compound; symmetry; functional; computed band gap [eV]
Cs4EuMg3F12; R-3m; DFT-HSE06; 3.10